Calculated properties

HSE06 on r2SCAN geometries predicts that an In atom (neighbours O at 2.00, 2.08, 2.09, 2.15 and 2.59 Å; nearest metal Zn at 3.06 Å; 3.72 Å from the defect) at an O vacancy (charge +1; the missing O was bonded to 3 In; nearest metals In at 2.2 Å, In at 2.3 Å, In at 2.8 Å, Zn at 3.6 Å and In at 3.7 Å) in amorphous phase of In-Ga-Zn-O with 10:1:1 cation stoichiometry (remark: a learned potential made the glass; it may ionize in a larger cell; this form is never the stable one in HSE06) has a site-projected s spin magnetisation (PAW sphere) of 0.003 electrons, a p spin population ρp inside the atom's PAW sphere of -0.001 electrons and a d spin density integrated over the atom's PAW sphere of 0.000 electrons.
TASK on r2SCAN geometries predicts that InGaZnO4:Pb (R3m) at a doping concentration of 7.7×10²⁰ cm⁻³ (6.25% of In replaced) (gallium and zinc occupying different crystal layers, neutral dopant superlattice, r2SCAN cell parameters of the undoped host, SOC excluded) (remark: not checked against measurements) has a conduction-band velocity normalised to the undoped value, after correction for supercell folding, at the energy to which one electron per dopant would fill the band of 1, an unfolded CB spectral weight at EF assuming 1 e⁻ per dopant of 84 %, a contribution of lead orbitals to the conduction band at the hypothetical Fermi surface for one electron per dopant of 2.8 % and a contribution of the replaced host atom to the conduction band before doping, at the Fermi level for one electron per dopant of 1.7 %.
RPBE//r2SCAN+rVV10 gives the reaction 1/2 Br2(g) → Br(surface) on Br adsorbed on clean Pt(111), coverage 5.0 nm⁻² (surface unit cell of 0.80 nm²) (remark: r2SCAN+rVV10 missed its lab check; r2SCAN+rVV10's magnetism here may be an artefact) an average ΔE of reaction over the coverage range from 3.7 per nm² to the present coverage of -0.71 eV.
r2SCAN+rVV10 predicts that a shorted FeCAP made of (001)-oriented Pca21 Hf0.5Zr0.5O2 and Mo(110) electrodes (8 cation planes thick, ordered alloy, bcc Mo strained to fit the film, abrupt single-domain model, polarization counted from cubic fluorite, with Zn in place of all the outermost cations and 1 O removed for each outermost cation at its top interface, polarized away from the top interface, planes counted from the interface that the polarization points away from) (remark: not checked against measurements) has an average cation Bader charge in cation layer 1 of 0.81 e, an average cation Bader charge in cation layer 2 of 2.66 e, an average cation Bader charge in cation layer 3 of 2.68 e, an average cation Bader charge in cation layer 4 of 2.68 e, an average cation Bader charge in cation layer 5 of 2.68 e and an average cation Bader charge in cation layer 6 of 2.68 e.
r2SCAN-D4/SMD//B3LYP-D4 predicts that the aqueous reaction in which the HO2⁻ anion oxidizes the silicon–germanium bond of the SiGe model cluster Si(GeH3)(OH)2-GeH3 (stepwise oxidation mechanism, 6 additional explicit waters, etchant concentration 1 mol/L) (remark: this method missed its lab check) has a Gibbs free energy of the reactant complex relative to the separated reactants at 25 °C of -22.4 kJ mol⁻¹, a Gibbs free energy of the first transition state (Si-O bond formation) relative to the separated reactants at 25 °C of 19.4 kJ mol⁻¹, a free energy of the adduct intermediate relative to the isolated reactants at 25 °C of -11.7 kJ mol⁻¹, a G_rel of TS2 (Ge–O formation, Si–Ge and O–O scission, H-transfer, 25 °C, zero at isolated reactants) of -15.3 kJ mol⁻¹ and a Gibbs energy ΔG of the post-reactive complex relative to the reactants at infinite separation (25 °C) of -466.6 kJ mol⁻¹.
PBE0-D3(BJ) on r2SCAN+rVV10 geometries gives the reaction Si-C + HBr → Si-Br + H-C of one molecule with one Si-C bond in amorphous organosilica (SiCOH) with a quarter of its siloxane linkages replaced by Si-CH2-Si (represented by Si32C16O48H32) (3-bond average, typical sites) (remark: barely checked against measurements; the glass is a bond-switching model; probably about 0.2 eV too low, to judge by coupled cluster on molecules) a transition state energy ETS (referenced to the free gas and pristine glass) of 1.54 eV and a transition-state energy above the molecule's lowest state beside the bond of 1.84 eV.
r2SCAN on HSE06 geometries gives a titanium–nitrogen defect pair (Ti_Hf–N_i) in monoclinic HfO2 (charge 0, spin 1/2, about C1 symmetry, nucleus: Ti with 7 O at 1.94 to 2.54 Å and 1 N at 2.04 Å, part of the defect, 2.04 Å from the atom with the most spin) (remark: not checked against measurements; this charge is never the stable one) a CQ(⁴⁷Ti) of 40.0 MHz.
HISS + one-dimensional multiphonon theory with HSE06 coupling gives osmium at the zinc position (Os_Zn) in wurtzite ZnO (P63mc, #186) (spin-polarized, total moment 2 μB at charge state +2 and 3 μB at charge state +1, not the lowest-energy structure but a metastable one at charge state +2) (remark: a lower electronic state was found; the spin is unsure; from an extrapolated curve; other routes probably dominate; near or past the s-wave limit, so it only shows fast capture; such values missed their lab check badly, and real capture can be far faster) a direct multiphonon electron capture cross-section at 300 K, charge state +2 of 5.9e-13 cm².
PBEsol on HSE06 geometries predicts that a hafnium–titanium defect pair (Hf_Al–Ti_Al) in wurtzite AlN (P63mc, #186) (charge 0, spin 1, about C1 symmetry, nucleus: Hf with 4 N at 2.02 to 2.09 Å, part of the defect, 2.91 Å from the atom with the most spin) has a Voronoi spin population of the atom of 0.288 electrons.
HSE06 predicts that potassium on the zinc site in zinc blende ZnSe (F-43m, #216) (remark: a charge may not be stable; not checked against measurements) has a ZPL energy for electron capture by the 0 charge state of 1.82 eV, an E_rel (e⁻ capture at q = 0) of 0.50 eV, an average phonon energy for electron capture in charge state 0 of 19 meV, a classical barrier for electron capture by multiphonon emission at a center of charge 0 of 0.89 eV, a PL peak position for radiative electron capture by the 0 charge state of 1.33 eV and an emission linewidth at 300 K for electron capture by the 0 charge state of 0.39 eV.
HSE06 predicts that polar orthorhombic (Pca21) ZrO2 with Al on 3.12% of the cation sites and V on 3.12% of the cation sites (stress-free, one quasi-random Zr30AlVO64 cell) has a direction-averaged clamped-strain static permittivity of 28.3, a low-frequency dielectric constant along [100], the long axis, at constant strain of 22.2, a static dielectric constant along b at fixed strain of 31.0 and a static relative permittivity εr along the polar c-axis at constant strain of 31.8.
r2SCAN with half a core hole predicts that an O atom (neighbours Ga at 1.82 Å (which has 4 O), Zn at 1.87 Å (4 O), Zn at 1.95 Å (4 O)) in amorphous phase of In-Ga-Zn-O with 1:4:1 cation stoichiometry (defect-free quenched model 6 in its rearranged, lower-energy state, convolved with a 1 eV broadening function, energy axis calibrated on the observed ZnO peak) (remark: not checked against measurements; a learned potential made the glass) has an oxygen K-shell absorption cross-section σ at the spectrum's only peak of 1.50 Mb.